First-principles data

| Crystal | System | Theory | Remark | out-of-plane polar shift between the cation and anion sublattices at cation layer 2 [Å] | out-of-plane polar shift between the cation and anion sublattices at cation layer 3 [Å] | out-of-plane polar shift between the cation and anion sublattices at cation layer 4 [Å] | out-of-plane polar shift between the cation and anion sublattices at cation layer 5 [Å] | out-of-plane polar shift between the cation and anion sublattices at cation layer 6 [Å] | out-of-plane polar shift between the cation and anion sublattices at cation layer 7 [Å] |
|---|---|---|---|---|---|---|---|---|---|
| zero-bias junction of FE Hf0.5Zr0.5O2(001) (Pca2_1) with Ti-terminated TiN(111) on both sides | 8 cation planes thick, ordered alloy, rock-salt TiN strained to fit the film, abrupt single-domain model, polarization counted from cubic fluorite, with 1/2 N added for each outermost cation at its top interface, polarized away from the top interface, planes counted from the interface that the polarization points away from | r2SCAN+rVV10 | not checked against measurements; the film became distorted at an interface | 0.23 | 0.25 | 0.25 | 0.25 | 0.25 | 0.17 |